Simulation summary

| compound | symmetry | system | method | remark | result |
|---|---|---|---|---|---|
| In-Ga-Zn oxide (amorphous, 1:1:4 metal atomic ratio) | - | O atom (neighbours Zn at 1.90 Å (which has 4 O), Zn at 1.92 Å (4 O), Zn at 1.93 Å (4 O), In at 2.58 Å (6 O); 2.68 Å from the defect) at interstitial H (charge -1; as H on metal; nearest metals Zn at 1.7 Å, In at 2.0 Å, Zn at 2.8 Å, In at 3.3 Å and Zn at 3.4 Å) | LAK ΔSCF on r²SCAN geometries | not checked against measurements; a learned potential made the glass; usually not the lowest form at this charge; without the cell's charged background, about 0.2 eV higher per unit of positive charge | core-level O 1s binding-energy shift (relative to its element's mean in the defect-free film) -0.38 eV |
| Al₂O₃ on In₀.₅Ga₀.₅As(001) (cation-term.) | - | O atom (bonded to 1 Al at 1.80 Å, 1 Ga at 2.00 Å and 1 In at 2.14 Å; 5.0 Å from the defect's centre; 0.1 Å into the amorphous Al2O3 from the interface) at an O vacancy (charge 0; at the interface) in a stack | PBEsol ΔSCF on HSE06 geometries | atoms' shifts narrowly missed their lab check; one small model of the interface; the alloy is an ordered stand-in; includes a wider rearrangement of the stack; its carriers may lie in a trap of the stack's own; atoms move off their sites | core-level O 1s binding-energy shift (relative to the mean line inside the amorphous Al2O3 without the defect) -0.71 eV; initial-state part of the O 1s shift (relative to the mean line inside the amorphous Al2O3 without the defect) 0.73 eV; final-state (screening) part of the O 1s shift (relative to the mean line inside the amorphous Al2O3 without the defect) -1.44 eV |
| ZrSiO₄ | I4₁/amd, tetragonal | V_Si–P_Si complex, charge -3, atom: O with 2 Zr at 1.91 to 1.99 Å, 1.8 Å from the defect | PBEsol ΔSCF on r²SCAN geometries | such values missed their lab check | core-level O 1s binding-energy shift (relative to the perfect crystal) -2.85 eV |
| amorphous-phase Ga₂O₃ | - | O atom (neighbours Ga at 1.81 Å (which has 4 O), Ga at 1.91 Å (6 O), Ga at 1.95 Å (5 O)), defect-free, quenched sample 5 | r²SCAN ΔSCF | not checked against measurements; a learned potential made the glass | core-level O 1s binding-energy shift (relative to its element's mean in the defect-free film) -0.15 eV |